DFT results

CoRuS4 (space group P21/c) / DFT-r2SCAN / 1/α at 30.4 nm (TDDFT): 41.2 nm / 1/α at 58.4 nm (TDDFT): 7.1 nm / TDDFT reflectance at 30.4 nm: 0.63 % / TDDFT reflectance at 58.4 nm: 31.8 %
Os2Eu2B2C (space group C2/m) / DFT-r2SCAN / 1/α at 30.4 nm (TDDFT): 20.4 nm / 1/α at 58.4 nm (TDDFT): 10.0 nm / TDDFT reflectance at 30.4 nm: 1.28 % / TDDFT reflectance at 58.4 nm: 6 %
Ir2EuSi2 (space group I4/mmm) / DFT-r2SCAN / 1/α at 30.4 nm (TDDFT): 19.2 nm / 1/α at 58.4 nm (TDDFT): 10.4 nm / TDDFT reflectance at 30.4 nm: 1.37 % / TDDFT reflectance at 58.4 nm: 10.6 %
AlSiCN (space group P3m1) / DFT-r2SCAN / 1/α at 30.4 nm (TDDFT): 43.0 nm / 1/α at 58.4 nm (TDDFT): 10.0 nm / TDDFT reflectance at 30.4 nm: 0.74 % / TDDFT reflectance at 58.4 nm: 32.6 %
Mn2SiO4 (space group Pnma) / DFT-r2SCAN / 1/α at 30.4 nm (TDDFT): 18.5 nm / 1/α at 58.4 nm (TDDFT): 7.4 nm / TDDFT reflectance at 30.4 nm: 0.86 % / TDDFT reflectance at 58.4 nm: 12.3 %
Al8Fe4Sm (space group I4/mmm) / DFT-r2SCAN / 1/α at 30.4 nm (TDDFT): 42.1 nm / 1/α at 58.4 nm (TDDFT): 29.9 nm / TDDFT reflectance at 30.4 nm: 0.43 % / TDDFT reflectance at 58.4 nm: 4.07 %
iron(II) thiocyanate (space group C2/m) / DFT-r2SCAN / 1/α at 30.4 nm (TDDFT): 40.7 nm / 1/α at 58.4 nm (TDDFT): 12.6 nm / TDDFT reflectance at 30.4 nm: 0.30 % / TDDFT reflectance at 58.4 nm: 8.24 %
Hf3SiC (space group Cmcm) / DFT-r2SCAN / 1/α at 30.4 nm (TDDFT): 7.7 nm / 1/α at 58.4 nm (TDDFT): 22.6 nm / TDDFT reflectance at 30.4 nm: 2.47 % / TDDFT reflectance at 58.4 nm: 10.1 %
MnRaS2 (space group Cmcm) / DFT-r2SCAN / 1/α at 30.4 nm (TDDFT): 86.8 nm / 1/α at 58.4 nm (TDDFT): 10.2 nm / TDDFT reflectance at 30.4 nm: 0.23 % / TDDFT reflectance at 58.4 nm: 12.6 %
CuNi4La (space group P-6m2) / DFT-r2SCAN / 1/α at 30.4 nm (TDDFT): 19.2 nm / 1/α at 58.4 nm (TDDFT): 8.0 nm / TDDFT reflectance at 30.4 nm: 1.17 % / TDDFT reflectance at 58.4 nm: 8 %
Cr2SiO4 (space group Fddd) / DFT-r2SCAN / 1/α at 30.4 nm (TDDFT): 20.4 nm / 1/α at 58.4 nm (TDDFT): 6.5 nm / TDDFT reflectance at 30.4 nm: 0.58 % / TDDFT reflectance at 58.4 nm: 13.2 %
Ir2Gd7Se2 (space group Imm2) / DFT-r2SCAN / 1/α at 30.4 nm (TDDFT): 17.2 nm / 1/α at 58.4 nm (TDDFT): 18.3 nm / TDDFT reflectance at 30.4 nm: 1.3 % / TDDFT reflectance at 58.4 nm: 1.58 %
NdIr3B2 (space group P6/mmm) / DFT-r2SCAN / 1/α at 30.4 nm (TDDFT): 15.1 nm / 1/α at 58.4 nm (TDDFT): 5.6 nm / TDDFT reflectance at 30.4 nm: 2.14 % / TDDFT reflectance at 58.4 nm: 19.4 %
MgCu2SiTeSe3 (space group Cm) / DFT-r2SCAN / 1/α at 30.4 nm (TDDFT): 76.6 nm / 1/α at 58.4 nm (TDDFT): 25.1 nm / TDDFT reflectance at 30.4 nm: 0.12 % / TDDFT reflectance at 58.4 nm: 4.5 %
RuLi3O4 (space group P2/c) / DFT-r2SCAN / 1/α at 30.4 nm (TDDFT): 18.5 nm / 1/α at 58.4 nm (TDDFT): 6.2 nm / TDDFT reflectance at 30.4 nm: 0.98 % / TDDFT reflectance at 58.4 nm: 17.6 %
In4SeS5 (space group Pmmn) / DFT-r2SCAN / 1/α at 30.4 nm (TDDFT): 41.8 nm / 1/α at 58.4 nm (TDDFT): 18.5 nm / TDDFT reflectance at 30.4 nm: 0.14 % / TDDFT reflectance at 58.4 nm: 4.4 %